| Crystal | Symmetry | System | Theory | Remark | Result |
|---|---|---|---|---|---|
| orthorhombic B$_{4}$PAs$_{2}$Sb | No. 25 | +1% biaxial strain in the (100) plane, other dimensions held | HSE06 | - | calculated band gap 1.29 eV |
| beta-Ga2Se3 | Cc | - | HSE06 | - | mean distance from Se to its 2 nearest neighbours 2.421 Å |
| trigonal CsPbTlCl$_{6}$ | No. 149 | - | HSE06 | - | calculated smallest direct gap 3.236 eV |
| orthorhombic SnO (tin monoxide) | No. 31 | - | r2SCAN+rVV10 | without LO-TO splitting | highest zone-center phonon 527 cm-1 |
| cubic MnAu$_{2}$Ga | No. 225 | on the lattice of MnCu2Ga | WC | - | magnetic moment 0.85 μB/atom |
| tetragonal Cu$_{3}$SnTe$_{4}$ | No. 121 | - | r²SCAN | - | formation energy -0.18 eV/atom |
| MnAu4 | I4/m | - | r²SCAN | - | volume 17.0 Å³/atom |
| monoclinic MgHg$_{3}$RhNi | No. 12 | at 8 GPa | r²SCAN | - | longest distance from Ni to its first shell of neighbours 2.863 Å; change in volume -7.011 % |